Calculated properties

Calculations on monoclinic Bi(SO4)F (space group C2/m, #12) with r2SCAN yield a second-order elastic constant C46 of -3.1 GPa.
With r2SCAN+rVV10, we obtain for monoclinic K2DyHoSe4 (space group P2/m, #10) a mean Bader charge on potassium atoms of 0.80 e, a mean Bader charge on dysprosium atoms of 1.90 e, a mean Bader charge on holmium atoms of 1.91 e and a mean Bader charge on selenium atoms of -1.35 e.
Calculations on monoclinic CsNiPaSe3 (space group P2_1/m, #11) with r2SCAN+rVV10 yield a μ_0M_s of 0.003 T and a P(E_F) of 65 %.
With r2SCAN, we obtain for cubic Y4ZnBi (space group F-43m, #216) a N(E_F) of 0.48 per eV per atom.